Compound	Space group	Functional	Result
intermetallic CaRhCu	Imma, #74	r²SCAN+rVV10	calculated density 6.83 g/cc; signed distance to the hull of all other phases (positive above) -19 meV atom⁻¹; cohesive energy 4.39 eV per atom; DOS at EF 0.63 per eV per atom
SeTe	P1, #1	r2SCAN	hydrogenic donor binding energy 10.4 meV; aB* of a hydrogen-like donor 43.4 Å; static permittivity εs in the screened Coulomb potential of a point charge 16.0
RbCo3O6 (rubidium cobalt oxide)	C2/m, #12	r2SCAN	volume 13.5 Å³ per atom
Sc2In4O9 (scandium indium oxide)	P-3c1, #165	r2SCAN	shear elastic modulus 73 GPa; modulus of elasticity 192 GPa
intermetallic PuPd7	Fm-3m, #225	r2SCAN	net magnetic moment μ 0.00 μB per atom
LiBiS2 (lithium bismuth sulfide)	R-3m, #166	r²SCAN+rVV10	static permittivity εs in the screened Coulomb potential of a point charge 91.5
Y3C2 (yttrium carbide)	P-3m1, #164	rev-vdW-DF2	volume 20.5 Å³ per atom
MnGaSi	P4/nmm	r2SCAN	volume 14.1 Å³ per atom